Calculated properties

Hf2AlSi2 (space group Immm), dilute Pd solute
functional: r2SCAN
remark: it replaces Al; with a chemical potential of -0.01 eV for the replaced atom
heat of solution ΔH_sol from the pure element: -1.85 eV

vanadium digermanide (VGe2) (space group P6222), isolated Mn solute atom
functional: r2SCAN
remark: it replaces Ge; with a chemical potential of 0.0 eV for the replaced atom
heat of solution ΔH_sol from the pure element: 0.10 eV

L12 Ni3Cu, isolated Sn solute atom
functional: r2SCAN
remark: it replaces Cu; with a chemical potential of 0.0 eV for the replaced atom
heat of solution ΔH_sol from the pure element: -0.28 eV

Ti5Ge3 (space group P63/mcm), isolated P solute atom
functional: r2SCAN
remark: it replaces Ge; with a chemical potential of -1.94 eV for the replaced atom
heat of solution ΔH_sol from the pure element: -3.14 eV

Ca3Ag8 (space group Im-3m), dilute Al solute
functional: r2SCAN
remark: it replaces Ag; with a chemical potential of -0.1 eV for the replaced atom
heat of solution ΔH_sol from the pure element: -0.37 eV

Zr4Fe2N (space group Fd-3m), dilute O at the N position
functional: r2SCAN
remark: with a chemical potential of -4.13 eV for the replaced atom
heat of solution ΔH_sol from the pure element: -6.15 eV

AlB2-type MgB2 (space group P6/mmm), dilute O solute on B's site
functional: r2SCAN
remark: with a chemical potential of -0.27 eV for the replaced atom
heat of solution ΔH_sol from the pure element: -1.94 eV

rutile-type ruthenia, dilute Hf at the Ru position
functional: r2SCAN
remark: with a chemical potential of -1.38 eV for the replaced atom
heat of solution ΔH_sol from the pure element: -8.17 eV